Task: estimate the HSE06-D3(BJ)//r²SCAN+rVV10 result for the reaction O-H* + Ta(NtBu)(NMe2)3 → O-Ta(NtBu)(NMe2)2* + HNMe2 (first ligand exchange) on α-cristobalite SiO₂(101) slab with 4.9 single Si–OH groups per square nanometer of surface (1.63 nm² cell).
Answer: calculated initial band gap Eg of the thin slab with its surface states 7.76 eV, E_HOMO − E_vac of the slab before the reaction step -9.20 eV, lowest unoccupied eigenvalue of the slab prior to the step (E_vac = 0) -1.44 eV, calculated electronic gap of the thin slab model with its surface states in the TS structure 5.04 eV, calculated HOMO–LUMO gap of the thin slab after reaction (including surface states, any gaseous by-product removed) 5.21 eV and vacuum-referenced highest occupied level of the reacted slab once any volatile product has desorbed -6.06 eV

Task: estimate the HSE06-D3(BJ)//r²SCAN+rVV10 result for the etch step (*Ge)2GeF2 + F2(g) → (*Ge)GeF3 + *GeF (F2 breaking the Ge-Ge back bond; once the site has reacted with 1 HF) on (111) surface of germanium with every outermost atom terminated by a single hydrogen atom (1.25 nm² cell) (remark: its k-points omit Γ, so the gap may be too wide).
Answer: calculated energy gap Eg of the thin slab with its surface states prior to the reaction 1.89 eV, E_HOMO − E_vac of the slab before reaction -5.39 eV and vacuum-referenced lowest unoccupied eigenvalue of the slab prior to the step -3.50 eV

Task: estimate the HSE06-D3(BJ)//r²SCAN+rVV10 result for the reaction Si-H* + AlMe2Cl → Si-Me* + AlHMeCl (ligand's swap with surface hydrogen) on H-terminated Si(100)-(2×1) with one H per dimer atom (1.18 nm² cell) (remark: its k-points omit Γ, so the gap may be too wide).
Answer: calculated initial band gap Eg of the thin slab with its surface states 2.12 eV, E_HOMO − E_vac of the slab before the reaction step -5.50 eV, lowest unoccupied eigenvalue of the slab prior to the step (E_vac = 0) -3.38 eV, calculated electronic gap of the thin slab model with its surface states in the TS structure 2.08 eV, calculated HOMO–LUMO gap of the thin slab after reaction (including surface states, any gaseous by-product removed) 2.11 eV and vacuum-referenced highest occupied level of the reacted slab once any volatile product has desorbed -5.33 eV

Task: estimate the r²SCAN+rVV10 result for the etch step (*N)Si(OH)3 + H2O(g) → *NH + Si(OH)4(g) (H2O breaking the last Si-N back bond; once the site has reacted with 2 H2O; the site also has a dative bond to *NH2) on NH₂/NH-terminated β-Si₃N₄(101̄0) (4.5 NH₂/nm², 4.5 NH/nm²) (1.32 nm² cell).
Answer: calculated energy gap Eg of the thin slab with its surface states prior to the reaction 4.07 eV and calculated electronic gap of the thin product slab (surface states included, no gas-phase products present) 4.05 eV

Task: estimate the HSE06-D3(BJ)//r²SCAN+rVV10 result for the reaction O-H* + O-Al(acac)2* → (O)2Al(acac)* + Hacac (later ligand exchange; following O-H* + Al(acac)3 → O-Al(acac)2* + Hacac; the grafted Al is bonded to one O and two OH of the surface) on hydroxylated α-Al₂O₃(0001) with 15.3 bridging OH per nm² (1.37 nm² cell).
Answer: calculated initial band gap Eg of the thin slab with its surface states 4.20 eV, E_HOMO − E_vac of the slab before the reaction step -5.69 eV, lowest unoccupied eigenvalue of the slab prior to the step (E_vac = 0) -1.50 eV, calculated electronic gap of the thin slab model with its surface states in the TS structure 3.92 eV, calculated HOMO–LUMO gap of the thin slab after reaction (including surface states, any gaseous by-product removed) 4.12 eV and vacuum-referenced highest occupied level of the reacted slab once any volatile product has desorbed -5.80 eV